At the r²SCAN on r²SCAN+rVV10 geometries level, an F atom (bonded to Mo; F-Mo 1.85 Å) of intact adsorbed MoF6 on bare wurtzite ZnO(10-10) (coverage 0.75 per nm²) (remark: at best metastable, as a reacted form is lower; a bond of the surface opens; less sure, as electrons probably drifted into a level that the hole pulls down) shows a QTAIM charge of F in the presence of the core hole, including the hole's charge of 0.05 e and a gain in QTAIM electron population of the adsorbate due to the core hole (exaggerates the charge transfer) of 0.53. At the r2SCAN level, an excess fluorine atom in a-Ru₇₀Ta₃₀ (in one cell, at the most stable site, with nearby atoms Ta 2.22, Ta 2.28, Ta 2.29, Ta 2.29, Ru 2.41 Å away) (remark: a most stable site has a host atom moved to another place, and a lower one may have been missed; a learned potential made the glass) shows a Bader effective charge of F of -0.83 e, an approximate partial molar volume of fluorine (per atom) of 6.8 Å³ and a max. host atom displacement (Ru moves most) of 1.78 Å. According to r²SCAN on r²SCAN+rVV10 geometries, an F atom (bonded to S; one of 5 alike) of intact adsorbed SF6 on bare monoclinic HfO2(001) (coverage 0.95 per nm²) (remark: the surface is metastable, as it has a lower form; less sure, as electrons probably drifted into a level that the hole pulls down) has a QTAIM charge of F in the presence of the core hole, including the hole's charge of 0.05 e and a gain in QTAIM electron population of the adsorbate due to the core hole (exaggerates the charge transfer) of 0.22. At the r²SCAN on r²SCAN+rVV10 geometries level, an F atom (bonded to Ga and In of the surface) of reacted NF3 (split into F2N (on As) and F (on Ga and In)) on bare In0.5Ga0.5As(110) (coverage 0.69 per nm²) (remark: the alloy is an ordered stand-in; other products may be lower) shows a Bader atomic charge q(F) in the electronic ground state of -0.79 e, a QTAIM charge of F in the presence of the core hole, including the hole's charge of -0.06 e and a gain in QTAIM electron population of the adsorbate due to the core hole (exaggerates the charge transfer) of 0.24. At the r²SCAN on r²SCAN+rVV10 geometries level, an F atom (bonded to Ga, and to Cu of the surface; one of 2 alike) of intact adsorbed GaF3 on bare Cu(111) (coverage 1.14 per nm²) shows a Bader atomic charge q(F) in the electronic ground state of -0.73 e, a QTAIM charge of F in the presence of the core hole, including the hole's charge of -0.05 e and a gain in QTAIM electron population of the adsorbate due to the core hole (exaggerates the charge transfer) of 0.55. At the r²SCAN on r²SCAN+rVV10 geometries level, an F atom (bonded to Si of the surface) of reacted ClF3 (split into ClF (with no bond to the surface), CH3F (with CH3 from the slab, with no bond to the surface) and F (on Si)) on CH₃–Si(111) with 100% coverage of the atop sites (adsorption density 0.87 nm⁻²) (remark: other products may be lower) shows a Bader atomic charge q(F) in the electronic ground state of -0.88 e, a QTAIM charge of F in the presence of the core hole, including the hole's charge of -0.08 e and a gain in QTAIM electron population of the adsorbate due to the core hole (exaggerates the charge transfer) of 0.14. At the r²SCAN on r²SCAN+rVV10 geometries level, an F atom (bonded to 2 In of the surface; F-surface In 2.21 to 2.30 Å) of reacted NF3 (split into NO (with O from the slab, on O) and 3 × F (on In)) on In₂O₃(111) (bixbyite, clean surface) (adsorption density 0.56 nm⁻²) (remark: other products may be lower) shows a Bader atomic charge q(F) in the electronic ground state of -0.78 e, a QTAIM charge of F in the presence of the core hole, including the hole's charge of -0.04 e and a gain in QTAIM electron population of the adsorbate due to the core hole (exaggerates the charge transfer) of 0.23. According to r²SCAN on r²SCAN+rVV10 geometries, an F atom (in F5W; bonded to W; F-W 1.86 Å; one of 4 alike) of the adsorbed product of the step S-H* + WF6 → S-WF5* + HF on zinc-blende ZnS(110) at 1 ML H₂S (one per top Zn), a third of it split into SH and H (adsorption density 0.82 nm⁻²) (remark: the surface is metastable, as it has a lower form; the product may have lower forms; less sure, as electrons probably drifted into a level that the hole pulls down) has a QTAIM charge of F in the presence of the core hole, including the hole's charge of 0.04 e and a gain in QTAIM electron population of the adsorbate due to the core hole (exaggerates the charge transfer) of 0.38.